formula	space group	system	functional	remark	result
2H-WS2	-	copper-on-tungsten substitution	DD-RSH-CAM	less sure for a partly filled d or f shell; this method missed its lab check	transition level above valence band (0/-1) 0.54 eV; transition level below conduction band (0/-1) 1.08 eV
gaseous SeOBr2⁻	-	doublet, anion of: dibromooxoselenium	ωB97X-D3(BJ)	-	Se-O distance 1.620 Å; Se-Br distance (center to ligand) 2.616 Å; Br-Se-Br angle 162 degrees; Br-Se-O angle 99 degrees
Hf adatom on free-standing 1L 1H-MoS2 with one V_Mo point defect	-	-	r2SCAN+rVV10	not checked against measurements; the atom falls into the opening, which then holds it; leaving the opening costs more	barrier to pass through the sheet from where it lands 0.00 eV
a-Si3N4 with 4.3 NH2/nm² and 4.3 NH/nm²	-	reaction N-H* + MoO2(acac)2 → N-MoO(OH)(acac)2* (MoO2(acac)2 = bis(acetylacetonato)dioxomolybdenum), surface cell area 2.33 nm²	rev-vdW-DF2//r2SCAN+rVV10	r2SCAN+rVV10 missed its lab check on barriers; its edge-sharing tetrahedra may be unusually reactive; one patch of a glass that a learned potential made; the slab has a lower form	activation barrier (from the adsorbed state) 0.85 eV; transition-state energy (relative to the separated reactants) -0.16 eV
N dangling bond (backed by three Ga) with added H near the interface of SiO2 on the polar faces of Al0.25Ga0.75N	-	1.1 Å inside Al0.25Ga0.75N from interface 2, SiO2/Al0.25Ga0.75N on the (000-1) N face	hybrid DFT (HSE06)	one site in one model	net spin moment (charge state 0) 0.00 μB
Mo(110) (clean surface)	-	surface Mo atom (bonded to 10 Mo, and to O and Mo of the adsorbate; level with the adsorbate-free surface's top heavy atom; one of 3 alike) beside the adsorbed product of the step MoO2Cl* → MoO2* + Cl* (earlier: MoO2Cl2 dissociates at its bond to Cl), areal coverage of 0.89 per square nanometer	r2SCAN on r2SCAN+rVV10 geometries	the product may have lower forms	Bader charge of Mo (ground state) 0.31 e; Bader charge of Mo (with the core hole, counting its charge) -0.16 e; range of the initial-state Mo 3d5/2 shifts over the like atoms (highest less lowest) 0.07 eV
ZnS	F-43m	perfect dislocation of 60° character, Burgers vector 1/2⟨110⟩, line along ⟨110⟩, glide plane (111), core structure: glide set, with a 5/7 ring and a single period, dipole array with cores 19 Å apart	DFT (r2SCAN)	not checked against measurements	shortest Zn-S bond (at the Zn core) 2.27 Å; longest Zn-S bond (at the Zn core) 2.55 Å; Zn-Zn bond length (at the Zn core) 2.31 Å
vitreous Zr2Al2O7	-	reaction Al-O + NH3 → Al-NH2 + H-O of one molecule with one Al-O bond, at one 1.85 Å bond picked as typical, with the attacked Al bonded to 6 O, and the leaving O to 2 Al and 1 Zr at angles of 111° and 114° to the bond, in the product	r2SCAN+rVV10	a learned potential made the glass; other bonds change too; the attacked bond doesn't fully break	Bader charge of the attacked Al 2.51 e; Bader charge of the leaving O -1.50 e; Bader charge of the molecule's N -1.60 e; Bader charge of the transferred H 0.64 e
180° domain wall on (11-20) in R3c LiTaO3	-	Y wall, (0001) biaxial strain ε = +2%	HSE06 on r2SCAN+rVV10 geometries	not checked against measurements	wall energy 69.6 mJ/m²; barrier for the whole wall to move one step 15.0 mJ/m²
a-InGaZnO4 (cooling rate 3 K/ps)	-	O atom (bonded to 2 In, 1 Ga and 1 Zn; 2.87 Å from the defect) (the lower in shift of 2 such) at an O vacancy holding one H (charge +1; as H on metal; the missing O was bonded to 2 In and 1 Ga; nearest metals Ga at 1.9 Å, In at 2.0 Å, In at 2.4 Å, Ga at 3.3 Å and Zn at 3.4 Å)	DFT (r2SCAN)	not checked against measurements; a learned potential made the glass; without the cell's charged background, about 0.2 eV higher per unit of positive charge; with the core hole its sign may differ	initial-state O 1s binding-energy shift (relative to its element's mean in the defect-free film) 0.19 eV; initial-state O 1s binding-energy shift (relative to the same atom without the defect) 0.01 eV
amorphous multicomponent oxide with In, Ga and Zn cations in a mole ratio of 3:1:2	-	In atom (neighbours O at 2.05, 2.09, 2.12, 2.32, 2.38 and 2.48 Å; nearest metal Zn at 3.13 Å; 4.02 Å from the defect) at an O vacancy (charge +1; the missing O was bonded to 1 In, 1 Ga and 2 Zn; nearest metals Ga at 1.8 Å, In at 2.0 Å, Zn at 2.6 Å, Zn at 2.8 Å and Zn at 2.9 Å)	LAK on r2SCAN geometries	not checked against measurements; a learned potential made the glass; the structure isn't a minimum in HSE06; the isotropic part lacks core polarization; this form is never the stable one in HSE06	isotropic ¹¹⁵In hyperfine coupling 66.5 MHz; principal ¹¹⁵In hyperfine value (smallest in size) 61.4 MHz; principal ¹¹⁵In hyperfine value (middle in size) 62.8 MHz; principal ¹¹⁵In hyperfine value (largest in size) 75.3 MHz
Gd dopant on the Zr site at the 180° (100) domain wall in orthorhombic Pca2_1 ZrO2	-	with the tetragonal pattern reversed and the polar layers in register, charge -1, defect at (0, 0, 0) of the non-polar parent's cell, one defect per 51 Å² of wall, wall moving with oxygen crossing the cation plane	r2SCAN on r2SCAN+rVV10 geometries	not checked against measurements; uncorrected for its images' field, which can attract the wall	barrier for the wall to step through the defect (easier direction) 0.021 eV; barrier for the wall to step through the defect (harder direction) 0.199 eV; highest overall climb for the wall to pass the defect (easier direction) 0.268 eV; highest overall climb for the wall to pass the defect (harder direction) 0.269 eV